* Ti(CH3CH(CH3)O)4 adsorbed on Al-terminated γ-TiAl(110): detailed balance with unit sticking on r2SCAN+rVV10//rev-vdW-DF2 (remark: the same calculation in rev-vdW-DF2 missed its lab check on binding energies; the slab's lower magnetic state isn't used) log10 of the desorption rate constant in s⁻¹ at 200 °C -14.4, log10 of the desorption rate constant in s⁻¹ at 300 °C -7.8, log10 of the desorption rate constant in s⁻¹ at 400 °C -3.2